We ran r²SCAN+rVV10 on the reaction La-O + H2S → La-SH + H-O of one molecule with one La-O bond in amorphous phase of La2Si2O7 (at one 2.51 Å bond picked as typical, with the attacked La bonded to 8 O, and the leaving O to 1 Si and 3 La at angles of 103°, 106° and 118° to the bond) (remark: a learned potential made the glass) and found that its computed gap of the cell at Γ (before the molecule comes) is 4.60 eV.
We ran PBE0-D3(BJ) on r²SCAN+rVV10 geometries on the reaction Sn-O + NH3 → Sn-NH2 + H-O of one molecule with one Sn-O bond in amorphous phase of SnO2 (at one 2.06 Å bond picked as typical, with the attacked Sn bonded to 5 O, and the leaving O to 3 Sn at angles of 119° and 131° to the bond) (remark: a learned potential made the glass) and found that its computed gap of the cell at Γ (before the molecule comes) is 3.02 eV, its computed gap of the cell at Γ (with the molecule beside it, before it reacts) is 3.05 eV, its computed gap of the cell at Γ (at the transition state) is 2.46 eV and its computed gap of the cell at Γ (in the product) is 2.87 eV.
We ran PBE0-D3(BJ) on r²SCAN+rVV10 geometries on the reaction Nb-O + HBr → Nb-Br + H-O of one molecule with one Nb-O bond in amorphous Nb2O5 (at one 2.15 Å bond picked for a low product, with the attacked Nb bonded to 6 O, and the leaving O to 3 Nb at angles of 100° and 103° to the bond) (remark: a learned potential made the glass) and found that its computed gap of the cell at Γ (before the molecule comes) is 4.87 eV.
We ran PBE0-D3(BJ) on r²SCAN+rVV10 geometries on the reaction Si-O + H2 → Si-H + H-O of one molecule with one Si-O bond in x = 1.5 composition of a-SiOₓ modeled by Si44O66 (at one 1.6 Å bond picked as typical, with the attacked Si bonded to 4 O, and the leaving O to 2 Si at an angle of 156° to the bond) (remark: the glass is a bond-switching model; the attacked bond doesn't fully break) and found that its computed gap of the cell at Γ (in the product) is 4.55 eV.
When the reaction Ti-O + HCl → Ti-Cl + H-O of one molecule with one Ti-O bond in amorphous phase of SrTiO3 (at one 1.79 Å bond picked for a low transition state, with the attacked Ti bonded to 5 O, and the leaving O to 2 Ti and 1 Sr at angles of 106° and 157° to the bond) is calculated with r²SCAN+rVV10 (remark: a learned potential made the glass), the computed gap of the cell at Γ (before the molecule comes) is 3.64 eV.
We ran PBE0-D3(BJ) on r²SCAN+rVV10 geometries on the reaction Si-CH3 + HBr → Si-Br + CH4 of one molecule with one Si-CH3 bond in amorphous porous organosilicate (SiCOH) with a 2:3 molar ratio of methyl groups to silicon (Si27C18O45H54 structural model) (at one 1.84 Å bond picked for a low product, with the attacked Si bonded to 3 O and 1 C, and the leaving C to 3 H and 1 Si at angles of 110°, 111° and 111° to the bond) (remark: the glass is a bond-switching model) and found that its computed gap of the cell at Γ (before the molecule comes) is 7.77 eV, its computed gap of the cell at Γ (with the molecule beside it, before it reacts) is 7.63 eV, its computed gap of the cell at Γ (at the transition state) is 4.63 eV and its computed gap of the cell at Γ (in the product) is 7.43 eV.
We ran PBE0-D3(BJ) on r²SCAN+rVV10 geometries on the reaction In-O + H2 → In-H + H-O of one molecule with one In-O bond in amorphous phase of In2O3 (at one 2.11 Å bond picked for a low transition state, with the attacked In bonded to 5 O, and the leaving O to 4 In at angles of 105°, 109° and 121° to the bond) (remark: a learned potential made the glass) and found that its computed gap of the cell at Γ (before the molecule comes) is 2.84 eV.
When the reaction Si-C + HBr → Si-Br + H-C of one molecule with one Si-C bond in amorphous SiOCN containing 11 atomic percent hydrogen (modeled as Si40O40N18C10H14) (at one 1.98 Å bond picked for a low transition state and for a low product, with the attacked Si bonded to 2 O, 1 N and 1 C, and the leaving C to 2 H and 2 Si at angles of 97°, 109° and 140° to the bond) is calculated with PBE0-D3(BJ) on r²SCAN+rVV10 geometries (remark: the glass is a bond-switching model), the computed gap of the cell at Γ (before the molecule comes) is 6.46 eV, the computed gap of the cell at Γ (with the molecule beside it, before it reacts) is 6.47 eV, the computed gap of the cell at Γ (at the transition state) is 4.85 eV and the computed gap of the cell at Γ (in the product) is 6.55 eV.
We ran PBE0-D3(BJ) on r²SCAN+rVV10 geometries on the reaction Ta-O + H2S → Ta-SH + H-O of one molecule with one Ta-O bond in amorphous phase of Ta2O5 (at one 2.01 Å bond picked for a low transition state, with the attacked Ta bonded to 5 O, and the leaving O to 3 Ta at angles of 100° and 141° to the bond) (remark: a learned potential made the glass; the attacked bond doesn't fully break; the product is barely a minimum) and found that its computed gap of the cell at Γ (at the transition state) is 4.45 eV and its computed gap of the cell at Γ (in the product) is 4.29 eV.
When the reaction Ta-N + HBr → Ta-Br + H-N of one molecule with one Ta-N bond in amorphous phase of Ta3N5 (at one 2.04 Å bond picked as typical, with the attacked Ta bonded to 5 N, and the leaving N to 4 Ta at angles of 97°, 98° and 140° to the bond) is calculated with r²SCAN+rVV10 (remark: a learned potential made the glass; the molecule splits at another bond first; the attacked bond doesn't fully break), the computed gap of the cell at Γ (in the product) is 1.31 eV.
When the reaction Si-OH + HBr → Si-Br + H2O of one molecule with one Si-OH bond in amorphous SiO2 with one OH group to six Si (modelled as Si36O75H6) (at one 1.61 Å bond picked as typical, with the attacked Si bonded to 4 O, and the leaving O to 1 H and 1 Si at an angle of 120° to the bond) is calculated with PBE0-D3(BJ) on r²SCAN+rVV10 geometries (remark: the glass is a bond-switching model; leaves out any barrier to the bond's final parting), the computed gap of the cell at Γ (at the transition state) is 6.11 eV.
We ran r²SCAN+rVV10 on the reaction Si-Si + H2S → Si-SH + H-Si of one molecule with one Si-Si bond in a-SiC:H with 42 at.% H (modeled as Si40C44H60) (at one 2.21 Å bond picked for a low transition state, with the attacked Si bonded to 1 H, 2 C and 1 Si, and the leaving Si to 3 C and 1 Si at angles of 88°, 100° and 115° to the bond) (remark: the glass is a bond-switching model) and found that its computed gap of the cell at Γ (before the molecule comes) is 2.92 eV and its computed gap of the cell at Γ (with the molecule beside it, before it reacts) is 2.95 eV.